clean (111) surface of copper, surface Cu atom (bonded to 9 Cu, and to Zn of the adsorbate; level with the adsorbate-free surface's top heavy atom; one of 3 alike) beside reacted ZnMe2 (split into CH3Zn (on Cu) and CH3 (on Cu)), areal coverage of 1.14 per square nanometer | PBEsol ΔSCF on r2SCAN+rVV10 geometries (remark: its lab check passed, but had no case like this; other products may be lower) | EB(Cu 2p3/2) (EF = 0, calibrated to one experimental line) 932.74 eV | Cu 2p3/2 chemical shift referenced to the substrate's own Cu 2p3/2 line -0.07 eV